Cs2Li3I5 (C2/m); r2SCAN+rVV10; elastic stiffness C44: 6.6 GPa; elastic stiffness C55: 7.7 GPa; elastic stiffness C66: 10.7 GPa; elastic stiffness C15: -0.3 GPa; elastic stiffness C25: -0.5 GPa; elastic stiffness C35: 1.7 GPa
CuY₂S₄ (P2₁/c, #14); r2SCAN; elastic stiffness C46: 4.5 GPa
Sr2MgPd4Ge3 (P-4m2); r2SCAN; elastic stiffness C11: 120 GPa; elastic stiffness C12: 58.2 GPa; elastic stiffness C13: 78.0 GPa; elastic stiffness C33: 112 GPa; elastic stiffness C44: 37.3 GPa; elastic stiffness C66: 20.7 GPa
RuMn₃La₄Si₄ (P4̄m2, #115); r2SCAN; elastic stiffness C11: 136 GPa; elastic stiffness C12: 31.5 GPa; elastic stiffness C13: 43.3 GPa; elastic stiffness C33: 64.4 GPa; elastic stiffness C44: 37.0 GPa; elastic stiffness C66: 61.2 GPa
CH₃NdO₇S (P4₃, #78); r2SCAN+rVV10; elastic stiffness C11: 95.6 GPa; elastic stiffness C12: 5.6 GPa; elastic stiffness C13: 28.4 GPa; elastic stiffness C33: 103 GPa; elastic stiffness C44: 29.5 GPa; elastic stiffness C66: 12.1 GPa
Ti3Ni2Si4 (C2/m); r2SCAN; elastic stiffness C44: 91.2 GPa; elastic stiffness C55: 64.0 GPa; elastic stiffness C66: 99.1 GPa; elastic stiffness C15: -45.4 GPa; elastic stiffness C25: 6.7 GPa; elastic stiffness C35: -14.9 GPa
InMgBa (P4/nmm, #129); r2SCAN; elastic stiffness C11: 55.7 GPa; elastic stiffness C12: 11.3 GPa; elastic stiffness C13: 17.9 GPa; elastic stiffness C33: 38.4 GPa; elastic stiffness C44: 14.4 GPa; elastic stiffness C66: 20.8 GPa
Sr2ScNi3As4 (P-4m2); r2SCAN; elastic stiffness C11: 145 GPa; elastic stiffness C12: 58.7 GPa; elastic stiffness C13: 56.9 GPa; elastic stiffness C33: 129 GPa; elastic stiffness C44: 54.4 GPa; elastic stiffness C66: 36.1 GPa